Simulation summary

According to DFT-r2SCAN, Ru$_{5}$Pd$_{2}$Si$_{2}$Ge$_{2}$ in No. 156 has a mean density of states in a window of roughly ±0.4 eV centred on E$_{F}$ of 0.625 states/eV per atom. According to DFT-r2SCAN, GaB5N3As3 in Cm has a mean density of states in a window of roughly ±0.4 eV centred on E$_{F}$ of 0.098 states/eV per atom. According to optB86b-vdW, Nb6Au7 in R-3m has a mean density of states in a window of roughly ±0.4 eV centred on E$_{F}$ of 1.042 states/eV per atom. According to TM, RhSn$_{2}$ in No. 64 ((010) biaxial strain, ε$_{∥}$ = +2%, ε$_{⊥}$ = 0) has a mean density of states in a window of roughly ±0.4 eV centred on E$_{F}$ of 0.400 states/eV per atom. At the DFT-r2SCAN level, Sn$_{4}$PbHgSe$_{6}$ in No. 12 shows a mean density of states in a window of roughly ±0.4 eV centred on E$_{F}$ of 0.229 states/eV per atom. According to DFT-PBEsol, Cu3As2O8 in P-1 (-0.75% uniaxial strain along [100]) (remark: not the ground state) has a mean density of states in a window of roughly ±0.4 eV centred on E$_{F}$ of 0.269 states/eV per atom, a spin polarisation near the Fermi level of 12.48 %, a largest local magnetic moment (spin contribution) of 0.535 Bohr magnetons, a strain energy E$_{s}$ of 0.178 meV per atom and a uniaxial stress (tension positive) of -0.575 GPa. At the rVV10 level, ordered WTe$_{1.75}$S$_{0.25}$ in No. 6 (-0.75% (001) biaxial strain) shows a mean density of states in a window of roughly ±0.4 eV centred on E$_{F}$ of 0.286 states/eV per atom, a strain energy E$_{s}$ of 1.337 meV per atom and a mean in-plane stress (negative in compression) of -1.214 GPa. At the DFT-PBEsol level, Nb$_{2}$CrMn$_{3}$Co$_{6}$ in No. 12 shows a mean density of states in a window of roughly ±0.4 eV centred on E$_{F}$ of 0.802 states/eV per atom, a spin polarisation near the Fermi level of 21.10 % and a largest local magnetic moment (spin contribution) of 3.050 Bohr magnetons. At the DFT-HSE06 level, NbW$_{3}$Ni$_{4}$Ge$_{4}$ in No. 6 (+1.5% (001) biaxial strain) shows a mean density of states in a window of roughly ±0.4 eV centred on E$_{F}$ of 0.297 states/eV per atom, a strain energy E$_{s}$ of 6.201 meV per atom and a mean in-plane stress (negative in compression) of 4.822 GPa. At the optB88-vdW level, Zr2MnCu in Immm (+3% biaxial strain in the (001) plane) shows a mean density of states in a window of roughly ±0.4 eV centred on E$_{F}$ of 0.944 states/eV per atom. At the BEEF-vdW level, Sn$_{2}$Si$_{4}$C$_{3}$Ge$_{3}$ in No. 25 (-2% (010) biaxial strain) shows a mean density of states in a window of roughly ±0.4 eV centred on E$_{F}$ of 0.069 states/eV per atom. According to N12, Ta$_{2}$PtSiGe in No. 87 has a mean density of states in a window of roughly ±0.4 eV centred on E$_{F}$ of 0.525 states/eV per atom. According to TM, Pd$_{2}$AsTe$_{3}$ in No. 164 has a mean density of states in a window of roughly ±0.4 eV centred on E$_{F}$ of 0.412 states/eV per atom. At the DFT-PBEsol level, TiW$_{2}$CrN$_{4}$ in No. 156 (P3m1 ordering, 9% unlike pairs) shows a mean density of states in a window of roughly ±0.4 eV centred on E$_{F}$ of 0.526 states/eV per atom. At the rMS-RPBEl level, AgPAsN in No. 5 (C2 ordering, 50% unlike pairs) (remark: doubtful: the cells may differ in a second way, such as a distortion that only some of them made, so their differences needn't come from the stated change) shows a mean density of states in a window of roughly ±0.4 eV centred on E$_{F}$ of 0.231 states/eV per atom. At the rMS-RPBEl level, Cu$_{6}$GeO$_{8}$ in No. 225 (external pressure of 6 GPa) shows a mean density of states in a window of roughly ±0.4 eV centred on E$_{F}$ of 0.424 states/eV per atom.